HISS run on Zn2GaNO2 (#36) finished: electron band mass = 0.26 m_0
PBEsol run on BaBiLiSSe2 (#63) (remark: doubtful) finished: electron band mass = 0.30 m_0